Computed values

crystal, space group, case, theory, density of states within about 0.2 eV of the Fermi level [states/eV per atom]
ordered Hf₀.₅Zr₀.₅(10-10), "R-3m, rhombohedral", 6.4 Å film, PBE, 1.349